First-principles data

DFT-r2SCAN predicts that a Ga atom (bonded to 4 O; 2.56 Å from the defect) at an O vacancy holding two H (charge 0; as two H on metals; the missing O was bonded to 2 In, 1 Ga and 1 Zn; nearest metals In at 2.1 Å, Zn at 2.2 Å, Ga at 2.3 Å, In at 2.6 Å and Zn at 3.0 Å) in InGaZnO₄ (amorphous) (remark: not checked against measurements; a learned potential made the glass; with the core hole its sign may differ) has an initial-state Ga 1s binding-energy shift (relative to its element's mean in the defect-free film) of -0.05 eV and an initial-state Ga 1s binding-energy shift (relative to the same atom without the defect) of 0.01 eV.